First-principles data

MoO6Pr2 (space group I4_1/acd) | r2SCAN | B_0: 110 GPa
LiO3 (space group Imm2) | r2SCAN+rVV10 | B_0: 49 GPa
As3Be3LiNa2 (space group R3m) | r2SCAN+rVV10 | B_0: 49 GPa
CoHO2 (space group Pnnm) | PBE | B_0: 231 GPa
Fe2Si2Zr (space group I4/mmm) | r2SCAN | B_0: 161 GPa
In2PdSc (space group Cmcm) | r2SCAN | B_0: 97 GPa
GaPt3 (space group I4/mcm) | r2SCAN | B_0: 233 GPa
CrO2Tl (space group P2_1/m) | r2SCAN+rVV10 | B_0: 40 GPa
Rb2PtF6 (space group P-3m1) | r2SCAN+rVV10 | B_0: 35 GPa
Mo2N3Ti2 (space group R-3m) | r2SCAN | B_0: 309 GPa
C2O6RbSc (space group R-3m), no spin | r2SCAN | B_0: 51 GPa
Ti2Ta3Al2C3 (space group R-3m) | r2SCAN | B_0: 193 GPa